Simulation summary

Crystal	Symmetry	System	Theory	Remark	Work function [eV]	experimental value
CuO (copper oxide)	P4_2/mmc	(101) surface plane, 5.1-Å-thick slab	PBE	-	5.6	CuO (tenorite, C2/c): work function 5.3 eV
MgMnN2 (magnesium manganese nitride)	I-42d	(110) surface plane, 9.6-Å-thick slab	PBEsol	doubtful	4.0	-